Computed values

| crystal | symmetry | case | method | heat of formation [eV per atom] | measured |
|---|---|---|---|---|---|
| Au4HgSb12 | Im-3 | - | r2SCAN meta-GGA | 0.0 | - |
| Sc3BO2 | P63/mmc | - | r2SCAN meta-GGA | -2.1 | - |
| ScTi36Si17N18 | P-6m2 | - | r2SCAN meta-GGA | -1.3 | - |
| MgHg10TcTe4S8 | P1 | - | r2SCAN+rVV10 | -0.2 | - |
| Zn8GaGe7N16 | P1 | - | r2SCAN meta-GGA | -0.3 | - |
| ScIn5GaAl5TeS17 | P1 | - | HSE06 hybrid DFT | -1.0 | - |
| OsPt2Sb2As2Te2 | Pbca | - | r2SCAN+rVV10 | -0.4 | - |
| Li3Cd28VSe32 | R3m | - | r2SCAN+rVV10 | -0.7 | - |
| TiTaSb3S4 | P1 | - | r2SCAN+D4 | -0.9 | - |
| C3S2 (tricarbon disulfide) | Cmce | - | r2SCAN+rVV10 | 0.7 | - |
| anticotunnite sodium monosulfide | - | - | r2SCAN meta-GGA | -1.2 | Na2S (Fm-3m): formation enthalpy -364.8 kJ/mol, or -1.26 eV/atom (298 K) |
| Ta3WNi2N | P4mm | - | r2SCAN meta-GGA | -0.4 | - |
| Co5Ta2Si2O14 | P-1 | - | r2SCAN+U+rVV10 | -2.3 | - |
| YFe2O5 | P21/c | - | r2SCAN+U | -2.3 | - |
| K3Mg2Cl7 | I4/mmm | - | r2SCAN+rVV10 | -2.3 | - |
| orthorhombic vanadium(III) orthophosphate | Cmcm | - | r2SCAN meta-GGA | -2.5 | - |
| Al2GeO5 | C2/c | - | r2SCAN meta-GGA | -2.7 | - |
| Mg23SnW7MoO48 | P1 | - | r2SCANh | -2.6 | - |
| Cs2Sc6Se9 | P-31m | - | r2SCAN meta-GGA | -1.9 | - |
| Sc3Hg2C2 | R-3m | no spin | r2SCAN meta-GGA | -0.6 | - |
| GaSn3I5Cl4 | P-3 | - | HSE06+D3 | -0.8 | - |
| CsTi3InSn4 | P6/mmm | - | r2SCAN+rVV10 | -0.2 | - |
| B11N10 | P2/m | spin-unpolarized | r2SCAN meta-GGA | -1.2 | - |
| MgIr2S4 | Fd-3m | - | r2SCAN+rVV10 | -0.8 | - |